DFT results

* Zr3ZnN (Cmcm), (130) surface: r2SCAN meta-GGA (remark: on (130), next to Zr) activation barrier Ea for H2(ads) dissociation calculated with the r2SCAN functional 0.03 eV, transition-state energy ETS for dissociative adsorption of H2 (r²SCAN) -0.30 eV